CdSn5Se6 (C2/m) | DFT-PBEsol | VRH shear modulus G 24.75 GPa | isotropic Young's modulus in the Voigt–Reuss–Hill (VRH) scheme 64.71 GPa | Poisson's ratio (Voigt–Reuss–Hill average) 0.307 | longitudinal sound velocity v_l (polycrystalline) 3.746 km s⁻¹ | transverse sound velocity v_t of the polycrystalline aggregate 1.976 km s⁻¹ | Θ_D (elastic) 222.7 K
BaSrGe (F-43m) | DFT-r2SCAN | VRH shear modulus G 13.76 GPa | isotropic Young's modulus in the Voigt–Reuss–Hill (VRH) scheme 35.09 GPa | elastic tensor component C11 56.72 GPa | elastic tensor component C12 10.60 GPa | elastic tensor component C44 9.61 GPa
Sr2H4SeS3 (Cm) | PET-MAD-S 1.6+D3(BJ) (machine-learned potential) | VRH shear modulus G 8.09 GPa | isotropic Young's modulus in the Voigt–Reuss–Hill (VRH) scheme 21.04 GPa | largest normal-mode wavenumber at the simulation cell's Brillouin-zone center 2737 cm⁻¹ | energy of mixing ΔE_mix (reference states: SrH2S2 and SrH2Se2, both in space group P-3m1) 1.374 meV/atom | Poisson's ratio (Voigt–Reuss–Hill average) 0.300
TiCuAl2 (P4/mmm) | EAM (force field) (remark: doubtful: it relaxed to a cell whose proportions differ from the given one's by over 8%) | VRH shear modulus G 35.58 GPa | isotropic Young's modulus in the Voigt–Reuss–Hill (VRH) scheme 92.70 GPa | elastic tensor component C11 110.8 GPa | elastic tensor component C12 75.02 GPa | elastic tensor component C13 59.96 GPa | elastic tensor component C33 98.62 GPa
NaLi2As (R3m) | MACE-MPA-0 (machine-learned potential) | VRH shear modulus G 16.45 GPa | isotropic Young's modulus in the Voigt–Reuss–Hill (VRH) scheme 40.87 GPa | elastic tensor component C11 79.17 GPa | elastic tensor component C12 19.70 GPa | elastic tensor component C13 8.65 GPa | elastic tensor component C33 32.15 GPa
K4SSe (R-3m) | PET-OMAD-S+D3(BJ) (machine-learned potential) | VRH shear modulus G 9.70 GPa | isotropic Young's modulus in the Voigt–Reuss–Hill (VRH) scheme 25.32 GPa | elastic tensor component C11 34.17 GPa | elastic tensor component C12 15.34 GPa | elastic tensor component C13 15.39 GPa | elastic tensor component C33 33.47 GPa
InCr2B2 (Cmmm) | PET-OMat-S (machine-learned potential) | VRH shear modulus G 83.76 GPa | isotropic Young's modulus in the Voigt–Reuss–Hill (VRH) scheme 214.4 GPa | largest normal-mode wavenumber at the simulation cell's Brillouin-zone center 884.2 cm⁻¹ | Poisson's ratio (Voigt–Reuss–Hill average) 0.280 | longitudinal sound velocity v_l (polycrystalline) 6.123 km s⁻¹ | transverse sound velocity v_t of the polycrystalline aggregate 3.384 km s⁻¹
In4RhIr3 (Im-3m) | PET-OMAD-S (machine-learned potential) (remark: doubtful: the cell is unstable against strain in DFT) | VRH shear modulus G 30.38 GPa | isotropic Young's modulus in the Voigt–Reuss–Hill (VRH) scheme 86.23 GPa | Poisson's ratio (Voigt–Reuss–Hill average) 0.419
Ga4Co6VMn (C2/m) | MACE-MPA-0 (machine-learned potential) | VRH shear modulus G 75.84 GPa | isotropic Young's modulus in the Voigt–Reuss–Hill (VRH) scheme 199.3 GPa | largest normal-mode wavenumber at the simulation cell's Brillouin-zone center 271.5 cm⁻¹ | energy of mixing ΔE_mix (reference states: MnCo3Ga2 and VCo3Ga2, both in space group Cmmm) -1.210 meV/atom | Poisson's ratio (Voigt–Reuss–Hill average) 0.314 | longitudinal sound velocity v_l (polycrystalline) 5.722 km s⁻¹
AlB4N5 (I-4m2) | GFN1-xTB (tight binding) | VRH shear modulus G 222.4 GPa | isotropic Young's modulus in the Voigt–Reuss–Hill (VRH) scheme 534.2 GPa | elastic tensor component C11 669.8 GPa | elastic tensor component C12 65.28 GPa | elastic tensor component C13 165.0 GPa
CdRuCaH6 (Cm) | DFT-PBEsol | VRH shear modulus G 42.55 GPa | isotropic Young's modulus in the Voigt–Reuss–Hill (VRH) scheme 107.0 GPa | Poisson's ratio (Voigt–Reuss–Hill average) 0.257 | longitudinal sound velocity v_l (polycrystalline) 4.996 km s⁻¹ | transverse sound velocity v_t of the polycrystalline aggregate 2.857 km s⁻¹
SrBaK2Sb2 (P-4m2) | SevenNet-l3i5 (machine-learned potential) | VRH shear modulus G 6.78 GPa | isotropic Young's modulus in the Voigt–Reuss–Hill (VRH) scheme 18.07 GPa | elastic tensor component C11 26.61 GPa | elastic tensor component C12 15.57 GPa | elastic tensor component C13 11.77 GPa | elastic tensor component C33 30.27 GPa